Simulation summary

Crystal; Symmetry; System; Functional; Result
TaSn; I4/mmm; on the lattice of VSn; SCAN; "electronic DOS in a window of about ±0.2 eV centered on the Fermi energy 0.767 states/eV per atom; average electron speed at the Fermi level 3.911 10⁵ m/s"
hexagonal MnNiSn; P63/mmc; fixed MnNiGe cell; PBEsol; "electronic DOS in a window of about ±0.2 eV centered on the Fermi energy 0.600 states/eV per atom; spin polarization ratio near the Fermi energy -17.28 %; maximum local spin moment 2.395 μB; E_MCA (positive: easy axis, negative: easy plane) 0.058 meV/atom; magnetocrystalline anisotropy energy density (positive for an easy axis) 0.781 MJ/m³; orbital moment m_orb of the most strongly magnetic element 0.019 μB"
cubic MnIr2Ge; Fm-3m; fixed ZnIr2Ge cell; WC; "electronic DOS in a window of about ±0.2 eV centered on the Fermi energy 0.632 states/eV per atom; average electron speed at the Fermi level 3.167 10⁵ m/s; spin polarization ratio near the Fermi energy 4.50 %; maximum local spin moment 3.498 μB"
tetragonal V5Se2; I4/mmm; [100]–[001] shear strain: +3%; HSE06+D3(BJ); electronic DOS in a window of about ±0.2 eV centered on the Fermi energy 0.551 states/eV per atom
Ta2VWN4; P3m1; -1.2% biaxial strain in the (0001) plane; WC; electronic DOS in a window of about ±0.2 eV centered on the Fermi energy 0.244 states/eV per atom
TiV2C2; Immm; -; r2SCAN+rVV10; electronic DOS in a window of about ±0.2 eV centered on the Fermi energy 0.379 states/eV per atom
cubic CrIr3; Pm-3m; -; r2SCAN; "electronic DOS in a window of about ±0.2 eV centered on the Fermi energy 0.676 states/eV per atom; average electron speed at the Fermi level 6.020 10⁵ m/s; spin polarization ratio near the Fermi energy 40.54 %; maximum local spin moment 2.459 μB"
orthorhombic Ti2NbCo3; Amm2; -; optPBE-vdW; "electronic DOS in a window of about ±0.2 eV centered on the Fermi energy 1.342 states/eV per atom; spin polarization ratio near the Fermi energy -27.15 %; maximum local spin moment 1.059 μB"
hexagonal UAgSn; P63/mmc; -; WC; "electronic DOS in a window of about ±0.2 eV centered on the Fermi energy 1.376 states/eV per atom; spin polarization ratio near the Fermi energy 44.58 %; maximum local spin moment 2.250 μB"
orthorhombic Hf4InGa; Cmmm; uniaxial [010] strain of +1.2%; r2SCAN; "electronic DOS in a window of about ±0.2 eV centered on the Fermi energy 0.356 states/eV per atom; strain energy Es 0.538 meV/atom; uniaxial stress (+ tensile, − compressive) 0.541 GPa"
W2Mo5; I4/mmm; -; HSE06; electronic DOS in a window of about ±0.2 eV centered on the Fermi energy 0.410 states/eV per atom
tetragonal Ti4PtAl5; P4/mmm; -; OFR2; electronic DOS in a window of about ±0.2 eV centered on the Fermi energy 0.696 states/eV per atom